Relaxed structures from a DFT study of the aqueous oxidation of the Ge-Si bond of GeH(SiH3)2-SiH3 (a cluster model of SiGe) by peracetic acid; 3 further explicit waters

They can include metastable forms and fragments. Learned potentials proposed many of the starting structures.

An intermediate (2 C, 1 Ge, 20 H, 6 O and 3 Si atoms, singlet), relaxed in B3LYP-D4 in a continuum of water:
32
pbc="F F F"
Si -3.701 -1.794 -0.736
Ge -1.603 -0.702 -1.087
Si -1.311 -0.389 -3.44
Si 0.163 -2.125 -0.27
O 0.946 -0.299 0.37
O 2.223 -0.513 1.006
C 2.295 -0.04 2.25
C 3.635 -0.315 2.868
O 1.386 0.552 2.815
O 1.402 1.766 -1.129
O 0.009 3.365 0.113
O -0.832 1.894 1.992
H -4.842 -0.961 -1.205
H -3.746 -3.083 -1.476
H -3.919 -2.091 0.707
H -1.712 0.716 -0.476
H -1.087 -1.695 -4.115
H -0.12 0.468 -3.699
H -2.486 0.261 -4.082
H -0.517 -3.405 -0.787
H 0.237 -2.512 1.166
H 1.424 -2.259 -1.051
H 1.231 0.908 -0.609
H 4.286 -0.896 2.204
H 4.11 0.648 3.109
H 3.477 -0.86 3.812
H 1.093 1.603 -2.034
H 0.612 2.687 -0.498
H -0.744 3.672 -0.422
H -0.375 2.786 0.895
H -1.48 1.29 1.593
H -0.055 1.322 2.218
